Within ωB97M-V//ωB97X-D3(BJ), the gas-phase dissociation Hf(NEt2)4⁺ → Hf(NEt2)3 + NEt2⁺ (rearranged) (remark: not checked against measurements) is found to have a dissociation energy at 0 K of 2.52 eV.
Within r²SCAN on HSE06 geometries, a B dopant on a C site paired with F in an interstitial position in 4H-silicon carbide (4H polytype, charge +1, spin 1/2, on the quasi-cubic site of C, about Cs symmetry, nucleus: Si with 3 C at 1.87 to 1.90 Å and 1 B at 1.92 Å, 1.92 Å from the atom with the most spin, mean of 2 alike) is found to have a net spin on the atom (in its Voronoi cell) of 0.014 electrons.
Within HSE06-D3(BJ)//r²SCAN+rVV10, SiHCl3 adsorbed on (110)-oriented silicon terminated with one hydrogen per topmost surface atom (1.25 nm² cell) (remark: not checked against measurements) is found to have a molecular adsorption energy (negative if bound) of -0.40 eV.
AlMe2Cl adsorbed on hydroxylated wurtzite ZnO(10-10), with 3.0 terminal OH, 3.0 bridging OH and 3.0 H2O per nm² (coverage 0.75 per nm², intact) was studied in RPBE-D3//r²SCAN+rVV10 (remark: not checked against measurements; a bond of the surface opens), where its adsorption energy (against half a free [AlMe2Cl]2 molecule) equals -1.20 eV.
A Ti dopant on a Ga site in gallium antimonide was studied in G0W0@r²SCAN + r²SCAN+rVV10 relaxation energies (remark: an unsure finite-size correction; spin-orbit coupling matters here, and is left out; less sure for a partly filled d or f shell; not converged with the cell's size; not checked against measurements), where its transition level above valence band (+1/0) equals 0.38 eV.
Within HSE06 ΔSCF on r²SCAN+rVV10 geometries, an O atom (bonded to C and Al, and to Si of the surface) of intact adsorbed AlMe2(OiPr) on OH-terminated amorphous SiO2 (4.1 OH nm⁻²) (coverage 0.69 per nm²) (remark: not checked against measurements; one small patch, and a learned potential made the glass; the surface is metastable, as it has a lower form; at best metastable, as a reacted form is lower) is found to have a core-level O 1s binding-energy shift (relative to O bonded to C and Al in gaseous AlMe2(OiPr)) of 1.96 eV.
the isolated neutral Be–Y diatomic system (lowest electronic state found) was studied in scalar-relativistic r²SCAN, where its highest occupied orbital energy (2.4 Å apart) equals -3.70 eV.
Randomly distributed Al vacancies in Al1 Cu1 (C2/m, monoclinic) (12.0 per 100 lattice sites, or 24% of the Al sites) was studied in r²SCAN on PBEsol geometries (remark: the lattice partly rebuilt itself on relaxing; a cell changed shape, which a film might not allow; not fully relaxed), where its density of states at the Fermi level equals 0.25 states/(eV atom).